DFT results

Formula & Theory & Remark & Step-foot site energy referenced to the terrace [eV] \\
\hline
single Rh adatom at an Cu-substituted A-type step of Rh(111), with every second edge atom replaced by Cu & DFT (PBEsol) & the added element's arrangement is assumed & -1.157 \\
stepped Cu(100) surface with a single Al adatom at a close-packed step & RPBE & - & -0.413 \\